Simulation summary

According to GGA-PBE, SrBe3O4 in P-62c has an elastic shear modulus of 78 GPa and a Young's modulus E of 196 GPa.
At the r²SCAN level, Na5VO4F2 in P2_1 shows a calculated density of 2.83 g cm⁻³, an energy above the convex hull of competing phases of 36 meV per atom and a cohesive energy per atom of 4.44 eV per atom.